Q: What does r2SCAN shifted to the HSE06 gap give for orthorhombic Al2BaSi3O4N4 (No. 36)?
A: The onset of direct absorption at 1 per μm is 5.98 eV, the calculated onset above band gap is 1.02 eV, the onset of direct absorption at 10 per μm is 6.66 eV, the direct absorption at 589 nm is 0.00 per μm and the efficiency of an ideal solar cell 0.5 μm thick by direct absorption is 0.0 %.